Q: What does r2SCAN+rVV10 give for Ti_2 on α-cristobalite SiO2(101) with 4.9 F/nm² (lowest-energy structure lying parallel to the surface) (remark: the flat form isn't level)?
A: The r_min(Ti-Ti) within the cluster is 2.23 Å, the shortest distance to a surface F atom is 1.98 Å, the Q_Bader of the cluster is 1.30 e, the cluster-projected net spin moment, Hirshfeld scheme is 1.9 μ_B and the energy to detach the cluster from the support with its shape held frozen (positive if bound) is 2.45 eV.

Q: What does r2SCAN+rVV10 give for the Ti_6 cluster on a 1T-HfS2 monolayer (lowest-energy non-flat-lying structure) (remark: the program warned about an electronic state)?
A: The r_min(Ti-Ti) within the cluster is 2.48 Å, the shortest distance to a surface S atom is 2.28 Å, the Q_Bader of the cluster is 4.90 e, the cluster-projected net spin moment, Hirshfeld scheme is 1.6 μ_B and the energy to detach the cluster from the support with its shape held frozen (positive if bound) is 13.92 eV.

Q: What does r2SCAN+rVV10 give for an adsorbed titanium cluster of 6 atoms on graphene (lowest-energy non-flat-lying structure)?
A: The r_min(Ti-Ti) within the cluster is 2.32 Å, the shortest distance to a surface C atom is 2.33 Å, the Q_Bader of the cluster is 2.58 e, the cluster-projected net spin moment, Hirshfeld scheme is 5.8 μ_B and the energy to detach the cluster from the support with its shape held frozen (positive if bound) is 5.03 eV.

Q: What does RPBE give for Ti_4 cluster adsorbed on Co(0001) (lowest-energy non-flat-lying structure)?
A: The r_min(Ti-Ti) within the cluster is 2.73 Å, the shortest distance to a surface Co atom is 2.31 Å, the Q_Bader of the cluster is 2.29 e, the cluster-projected net spin moment, Hirshfeld scheme is 2.0 μ_B and the energy to detach the cluster from the support with its shape held frozen (positive if bound) is 9.43 eV.